monoclinic In₂GeHfO₇ (Cm)
functional: r²SCAN
effective mass of electrons: 0.38 mₑ

orthorhombic Ta₂V₃CN₄ (Amm2)
functional: GGA-PBEsol
mean atomic volume: 9 Å³/atom

tetragonal Gd₂SiMoO₈ (I4̄), under biaxial strain of +0.75% in the (001) plane
functional: GGA-PBEsol
magnetic moment per atom: 1.2 μ_B/atom

cubic PdNi₂Sn (Fm3̄m)
functional: GGA-PBEsol
DOS within ~0.2 eV of E_F: 0.592 states/eV per atom
mean magnitude of the group velocity on the Fermi surface: 5.663 10⁵ m/s

antifluorite magnesium germanide (Fm3̄m), under an applied pressure of 3 GPa
functional: GGA-PBE
hole conductivity effective mass (directional harmonic mean): 0.131 mₑ
experimental value: Mg2Ge (CaF2 type, Fm-3m) at ambient pressure: hole mass = 0.31 m_e (single value for the two degenerate upper valence bands)

rhombohedral ScMnNi₄In₂ (R3̄m), +1.5% biaxial strain parallel to (0001), zero out-of-plane strain
functional: GGA-PBE
DOS within ~0.2 eV of E_F: 0.632 states/eV per atom
spin polarization P close to the Fermi level: -22.74 %
maximum site-projected spin moment: 3.667 Bohr magnetons
strain energy per atom: 5.784 meV/atom
mean biaxial stress (tension positive): 4.116 GPa

trigonal CdZnS₂ (P3m1)
functional: GGA-PBE
lowest zone-centre optic mode frequency (negative when imaginary): 54.19 cm^-1

tetragonal HfTi₂N₃ (I4/mmm), +2.25% biaxial strain parallel to (001), zero out-of-plane strain
functional: PET-MAD-S 1.6 (machine-learned potential)
strain energy per atom: 19.62 meV/atom
mean biaxial stress (tension positive): 12.68 GPa

Ru2SbS (Pmm2)
functional: SevenNet-0 (machine-learned potential)
remark: doubtful: it relaxed to a cell whose proportions differ from the given one's by over 8%
lowest zone-centre optic mode frequency (negative when imaginary): -103.9 cm^-1

orthorhombic iron(II) sulfide (FeS) (Pnma)
functional: PW91
remark: doubtful: it includes the strain energy of another functional's geometry
ΔE_f: -0.3 eV per atom
experimental value: FeS (α, P-62c): formation enthalpy = -23.9 kcal/mol (298 K)

orthorhombic Mg₂ZnO₃ (Immm), under biaxial strain of +1% in the (010) plane
functional: GGA-PBE
mean atomic volume: 10 Å³/atom

monoclinic ZrTi₂GeO₈ (Cm), +1.5% shear deformation between [100] and [010]
functional: PET-OMat-S (machine-learned potential)
strain energy per atom: 0.242 meV/atom
stress in shear: 0.435 GPa

w-BN (P63mc)
functional: B3LYP
calculated energy gap: 7.3 eV
experimental value: BN (hexagonal, P63/mmc): band gap = 6.4 eV (approximate)

tetragonal SmYMn₄Ge₄ (P4/mmm)
functional: GGA-PBE
ΔE_f: -0.5 eV per atom

Hf2SSe3 (P3m1)
functional: PBE+D3(BJ)
ρ_calc: 7.337 g cm⁻³
average distance from each atom to its closest neighbor: 2.627 Å
length of lattice vector a: 3.690 Å
c-axis length: 12.02 Å
⟨d_NN⟩ (Hf site, 6-fold coordination): 2.638 Å

Ba10N5ClBr4 (R-3m), +2.25% uniaxial strain along [11-20], other dimensions held
functional: PET-OMAD-S (machine-learned potential)
strain energy per atom: 2.610 meV/atom
uniaxial stress (tension positive): 1.302 GPa